DFT results

## (2×2)-O_hcp/Ru(0001) at θ_O = 0.25, C atom (in C8H10O2Ru; bonded to 2 H, C and Ru; one of 2 alike) of the adsorbed product of the step Ru(dmbd)(CO)3 → Ru(dmbd)(CO)2* + CO* (dmbd = 2,3-dimethylbutadiene), coverage = 0.99/nm2
r2SCAN+rVV10 results
remark: the product may have lower forms
distance from C to its nearest bonded H neighbour: 1.08 angstrom
d_max(C–H): 1.09 angstrom
C–C bond length: 1.42 angstrom
bond length d(C-Ru): 2.19 angstrom
vertical position with respect to the top non-H surface atom prior to adsorption: 3.1 angstrom